First-principles data

W (110), bare, reaction Hf(NMe2)4 → C8H23HfN4* + H* (by C-H scission; Hf(NMe2)4 = tetrakis(dimethylamido)hafnium) at a full inhibitor layer of imidazole (bound by imidazole → C3H3N2* + ½ H2; 6.1 per nm²), 1.48 nm² periodic slab, gas held at 10 Pa by transition-state theory on optB88-vdW//r²SCAN+rVV10 (remark: not checked against measurements; from a constrained structure, not a true saddle; the inhibitors move aside, over an unknown barrier; with estimated vibrations) -> log10(k/s⁻¹) from the adsorbed state at 250 °C -20.8
Cu (111), bare, reaction Ru(dmpd)2 → C14H21Ru* + H* (by C-H scission; Ru(dmpd)2 = bis(2,4-dimethylpentadienyl)ruthenium) at a full inhibitor layer of butanethiol (bound by BuSH → C4H9S* + ½ H2; 6.1 per nm²), 1.48 nm² periodic slab, gas held at 10 Pa by transition-state theory on optB88-vdW//r²SCAN+rVV10 (remark: not checked against measurements; a surface atom is drawn up, over an unknown barrier; from a constrained structure, not a true saddle; with estimated vibrations) -> log10(k/s⁻¹) from the adsorbed state at 250 °C -30.6
amorphous SiO2 with 4.1×10¹⁴ OH/cm², reaction O-[C3H9Si]* + AlHMe2 → O-AlHMe* + [C3H9Si]Me (AlHMe2 = hydridodimethylaluminium) at a full inhibitor layer of (dimethylamino)trimethylsilane (bound by SiMe3(NMe2) + H* → SiC3H9* + C2H7N; 2.8 per nm²), 1.45 nm² periodic slab, gas held at 10 Pa by transition-state theory on ωB97M-V//r²SCAN+rVV10 (remark: not checked against measurements; one patch of a glass that a learned potential made; the slab has a lower form; with estimated vibrations) -> log10(k/s⁻¹) from the adsorbed state at 250 °C -1.1
amorphous InGaZnO4 with 6.9×10¹⁴ OH/cm², reaction Hf(OtBu)4 → Hf(OtBu)3* + OtBu* (with one of the surface's OH pulled off it and onto the Hf in the product's settled form; Hf(OtBu)4 = tetrakis(tert-butoxo)hafnium), 2.33 nm² periodic slab, gas held at 10 Pa by transition-state theory on optB88-vdW//r²SCAN+rVV10 (remark: r2SCAN+rVV10 missed its lab check on sticking probabilities; a lower path may exist; includes a rearrangement of the surface; one patch of a glass that a learned potential made; the adsorbed molecule has a nearly broken bond; the slab has a lower form; with estimated vibrations) -> log10(k/s⁻¹) from the adsorbed state at 250 °C -3.1
distorted bare cubic TaN(100) surface, reaction [C6H6N]* + Ta(NMe2)5 → NMe2* + [C6H6N]Ta(NMe2)4* (Ta(NMe2)5 = pentakis(dimethylamido)tantalum) at a full inhibitor layer of aniline (bound by aniline → C6H6N* + ½ H2; 3.9 per nm²), less one molecule per cell,, 1.54 nm² periodic slab, gas held at 10 Pa by transition-state theory on rev-vdW-DF2//r²SCAN+rVV10 (remark: not checked against measurements; from a constrained structure, not a true saddle; its electronic state is in doubt; the ideal slab's distortion is peculiar to this cell; with estimated vibrations) -> log10(k/s⁻¹) from the adsorbed state at 250 °C -48.7
amorphous Al2O3 with 7.2×10¹⁴ OH/cm², reaction O-H* + WOCl4 → O-WOCl3* + HCl at a full inhibitor layer of aniline (bound by aniline + OH* → C6H6N* + H2O; 4.5 per nm²), 1.11 nm² periodic slab, gas held at 10 Pa by transition-state theory on HSE06-D3(BJ)//r²SCAN+rVV10 (remark: not checked against measurements; from a constrained structure, not a true saddle; its electronic state is in doubt; one patch of a glass that a learned potential made; the slab has a lower form; with estimated vibrations) -> log10(k/s⁻¹) from the adsorbed state at 400 °C -16.2
hydroxylated monoclinic ZrO2(-111), with 4.5 bridging OH per nm², carrying the product of Ru(chd)(CO)3 → Ru(chd)(CO)2* + CO, reaction Ru(chd)(CO)2* + H2 → RuH(CO)2(chd·H)*, 1.33 nm² periodic slab, gas held at 10 Pa by transition-state theory on rev-vdW-DF2//r²SCAN+rVV10 (remark: not checked against measurements; other bonds change too; the adsorbed and transition states count from slightly different forms of the surface; the reference surface relaxed to a lower form; the saddle may be that of another motion; with estimated vibrations) -> log10(k/s⁻¹) from the adsorbed state at 250 °C 4.6
(-111) facet of monoclinic HfO2 bearing 2.3 terminal and 2.3 bridging hydroxyl (OH) groups per square nanometer, reaction O-H* + HfCp(NMe2)3 → O-Hf(NMe2)3* + CpH (HfCp(NMe2)3 = (cyclopentadienyl)tris(dimethylamido)hafnium), 1.31 nm² periodic slab, gas held at 10 Pa by transition-state theory on ωB97M-V//r²SCAN+rVV10 (remark: r2SCAN+rVV10 missed its lab check on sticking probabilities; a lower path may exist; with estimated vibrations) -> log10(k/s⁻¹) from the adsorbed state at 250 °C 5.0
amorphous Ta2O5 at 4.7 OH·nm⁻² bearing the O-Ru(EtCp)* species left when Ru(EtCp)(NC4H4) reacts with O-H* and loses its pyrrolyl ligand as pyrrole, reaction Ru(EtCp)* + H2 → RuH(EtCp)* + H* (with that H on an atom that held the fragment), 1.27 nm² periodic slab, gas held at 10 Pa by transition-state theory on HSE06-D3(BJ)//r²SCAN+rVV10 (remark: not checked against measurements; one patch of a glass that a learned potential made; the slab has a lower form; with estimated vibrations) -> log10(k/s⁻¹) from the adsorbed state at 250 °C 0.4
amorphous TiO2 with 4.1 OH per nm², carrying the product of O-H* + MoOCl4 → O-MoOCl3* + HCl, reaction MoOCl3* + H2 → MoHCl3(OH)*, 1.46 nm² cell, gas at 10 Pa by transition-state theory on optB88-vdW//r²SCAN+rVV10 (remark: not checked against measurements; one patch of a glass that a learned potential made; with estimated vibrations) -> log10(k/s⁻¹) from the adsorbed state at 250 °C -5.5
bare NiAl(110), reaction [C4H9S]* + MoCl5 → Cl* + [C4H9S]MoCl4 at a full inhibitor layer of butanethiol (bound by BuSH → C4H9S* + ½ H2; 6.5 per nm²), less one molecule per cell,, 0.92 nm² cell, gas at 10 Pa by transition-state theory on optB88-vdW//r²SCAN+rVV10 (remark: not checked against measurements; a lower path may exist; each molecule is taken to wait as the bound ion; from a constrained structure, not a true saddle; the adsorbed precursor is ionized, so this holds only at about one per cell; the reference layer relaxed to a lower form; the top may be a constrained point on the way into the layer; with estimated vibrations) -> log10(k/s⁻¹) from the adsorbed state at 400 °C -2.6
amorphous Si3N4 with 4.3 NH2 and 4.3 NH per nm², carrying the product of CoCp(CO)2 → Co(C5H5)(CO)* + CO, reaction Co(C5H5)(CO)* + H2 → CoH(C5H5)(CO)* + H* (with that H on an atom that held the fragment), 1.16 nm² cell, gas at 10 Pa by transition-state theory on HSE06-D3(BJ)//r²SCAN+rVV10 (remark: not checked against measurements; a spin crossing wasn't calculated; from a constrained structure, not a true saddle; its edge-sharing tetrahedra may be unusually reactive; its electronic state is in doubt; one patch of a glass that a learned potential made; the precursor's own reaction is doubtful; the slab has a lower form; with estimated vibrations) -> log10(k/s⁻¹) from the adsorbed state at 250 °C 11.4